DFT results

We ran r2SCAN meta-GGA on Mg19C2N8TeS2 (P63/mmc) and found that its formation energy is -0.81 eV/atom.

When tetragonal CuHgPCl (I41/amd) is calculated with r2SCAN+rVV10, the formation energy is -0.30 eV/atom.

We ran r2SCAN meta-GGA on rock-salt scandium nitride and found that its formation energy is -2.18 eV/atom. In experiments on it, the formation enthalpy is -68 kcal/mol (298 K).

When rhombohedral Cs3RbCaCr3Br6Cl6 (R-3) is calculated with r2SCAN+rVV10, the formation energy is -1.86 eV/atom.